DFT results

| Compound | Symmetry | Method | Maximum local magnetic moment [μ_B] | μ_0M_s [T] | Energy gain of the FM state over the most stable alternative spin configuration [meV per magnetic atom] |
|---|---|---|---|---|---|
| VCr2O6 | Pna21 | r2SCANh | 2.12 | 0.67 | 10 |